* GaLiO2 (Pna21, No. 33): an optimally tuned hybrid (PBE-based, with a spin-orbit correction) theoretical difference between the minimum direct gap and the fundamental gap with the optimally tuned hybrid functional 0.00 eV
* AlBO3 (Pbca, No. 61): an optimally tuned hybrid (PBE-based) theoretical difference between the minimum direct gap and the fundamental gap with the optimally tuned hybrid functional 0.00 eV, tuned short-range Fock exchange fraction α 38.3 %, spread of the WF selected for tuning 0.78 Å²
* CaN2H4 (I41/amd, No. 141): an optimally tuned hybrid (PBE-based) theoretical difference between the minimum direct gap and the fundamental gap with the optimally tuned hybrid functional 0.18 eV, tuned short-range Fock exchange fraction α 36.9 %, spread of the WF selected for tuning 1.40 Å²
* LuCsS2 (R-3m, No. 166): an optimally tuned hybrid (PBE-based, with a spin-orbit correction) theoretical difference between the minimum direct gap and the fundamental gap with the optimally tuned hybrid functional 0.79 eV
* ZnKAs (P-6m2, No. 187): an optimally tuned hybrid (PBE-based, with a spin-orbit correction) theoretical difference between the minimum direct gap and the fundamental gap with the optimally tuned hybrid functional 0.11 eV
* TaCuRb2S4 (C2, No. 5): an optimally tuned hybrid (PBE-based, with a spin-orbit correction) theoretical difference between the minimum direct gap and the fundamental gap with the optimally tuned hybrid functional 0.22 eV
* berlinite (AlPO4) (P3121): an optimally tuned hybrid (PBE-based) theoretical difference between the minimum direct gap and the fundamental gap with the optimally tuned hybrid functional 0.09 eV, tuned short-range Fock exchange fraction α 39.3 %, spread of the WF selected for tuning 1.26 Å²
* SrHgO2 (R-3m): an optimally tuned hybrid (PBE-based, with a spin-orbit correction) theoretical difference between the minimum direct gap and the fundamental gap with the optimally tuned hybrid functional 0.21 eV
* BaHgSe2 (Amm2): an optimally tuned hybrid (PBE-based, with a spin-orbit correction) theoretical difference between the minimum direct gap and the fundamental gap with the optimally tuned hybrid functional 0.16 eV
* TcCsO4 (Pnma, No. 62): an optimally tuned hybrid (PBE-based, with a spin-orbit correction) theoretical difference between the minimum direct gap and the fundamental gap with the optimally tuned hybrid functional 0.04 eV
* InTl2NaF6 (Fm-3m, No. 225): an optimally tuned hybrid (PBE-based, with a spin-orbit correction) theoretical difference between the minimum direct gap and the fundamental gap with the optimally tuned hybrid functional 0.00 eV
* NaClO4·H2O (C2/c): an optimally tuned hybrid (PBE-based) theoretical difference between the minimum direct gap and the fundamental gap with the optimally tuned hybrid functional 0.03 eV, tuned short-range Fock exchange fraction α 47.1 %, spread of the WF selected for tuning 2.55 Å²
* LuLiF4 (I41/a, No. 88): an optimally tuned hybrid (PBE-based, with a spin-orbit correction) theoretical difference between the minimum direct gap and the fundamental gap with the optimally tuned hybrid functional 0.00 eV
* Hg3AsO4I (R3, No. 146): an optimally tuned hybrid (PBE-based, with a spin-orbit correction) theoretical difference between the minimum direct gap and the fundamental gap with the optimally tuned hybrid functional 0.34 eV
* Bi2TlO4I (P4/mmm, No. 123): an optimally tuned hybrid (PBE-based, with a spin-orbit correction) theoretical difference between the minimum direct gap and the fundamental gap with the optimally tuned hybrid functional 0.28 eV
* PaTlF6 (R-3, No. 148): an optimally tuned hybrid (PBE-based, with a spin-orbit correction) theoretical difference between the minimum direct gap and the fundamental gap with the optimally tuned hybrid functional 0.06 eV
* Li2Rb2SiO4 (P-1, No. 2): an optimally tuned hybrid (PBE-based, with a spin-orbit correction) theoretical difference between the minimum direct gap and the fundamental gap with the optimally tuned hybrid functional 0.09 eV
* spinel In2MgSe4: an optimally tuned hybrid (PBE-based, with a spin-orbit correction) theoretical difference between the minimum direct gap and the fundamental gap with the optimally tuned hybrid functional 0.00 eV
* LiAsO3 (Pnna): an optimally tuned hybrid (PBE-based, with a spin-orbit correction) theoretical difference between the minimum direct gap and the fundamental gap with the optimally tuned hybrid functional 0.00 eV
* defect chalcopyrite Al2CdTe4: an optimally tuned hybrid (PBE-based, with a spin-orbit correction) theoretical difference between the minimum direct gap and the fundamental gap with the optimally tuned hybrid functional 0.02 eV
* Na2S4O6·2H2O (C2, No. 5): an optimally tuned hybrid (PBE-based) theoretical difference between the minimum direct gap and the fundamental gap with the optimally tuned hybrid functional 0.00 eV, tuned short-range Fock exchange fraction α 33.5 %, spread of the WF selected for tuning 2.07 Å²
* CdBiO2I (Amm2, No. 38): an optimally tuned hybrid (PBE-based, with a spin-orbit correction) theoretical difference between the minimum direct gap and the fundamental gap with the optimally tuned hybrid functional 0.14 eV
* CaBa2PoO6 (C2/m, No. 12): an optimally tuned hybrid (PBE-based, with a spin-orbit correction) theoretical difference between the minimum direct gap and the fundamental gap with the optimally tuned hybrid functional 0.06 eV
* PbLiOCl (C2/m, No. 12): an optimally tuned hybrid (PBE-based, with a spin-orbit correction) theoretical difference between the minimum direct gap and the fundamental gap with the optimally tuned hybrid functional 0.28 eV